Computed values

| formula | symmetry | theory | remark | result |
|---|---|---|---|---|
| InBS2 | I4/mcm | r²SCAN with independent particles and HSE06's gap, where absorption reaches 1 per μm | by direct transitions alone, 1.40 eV above the indirect gap | optical absorption edge taken at α = 1 μm⁻¹ 2.43 eV |
| NdB2C | Pbam | r²SCAN | - | phonon-limited resistivity at 300 K along the most conductive direction (r2SCAN) 26.82 micro-ohm cm; ratio of the largest to the smallest principal resistivity calculated with r2SCAN 1.89; r2SCAN electron-phonon resistivity at 77 K in the Ziman approximation 3.47 micro-ohm cm; phonon-limited TCR at 300 K 0.469 % per K; τ_Drude (300 K, r2SCAN) 11.4 fs; plasma energy ħω_p (r2SCAN) 3.40 eV |